DFT results

Crystal; System; Functional; Remark; Thickness below which it is more stable than the wurtzite (P63mc) phase (at that phase's density) [nm]
free film of layered hexagonal (P63/mmc) ZnO; bare, from bulk and surface energies alone; one-shot HSE06 on r²SCAN+rVV10 orbitals and geometries; "the same calculation in r2SCAN+rVV10 missed its lab check; rough under about 2 nm"; 1.4